Computed values

With MACE-MPA-0 (machine-learned potential), we obtain for hcp Ni (space group No. 194) (uniaxially strained by -1.6% along [1-100]) an energy relative to the unstrained cell of 2.087 meV/atom and a uniaxial stress, positive in tension of -3.823 GPa.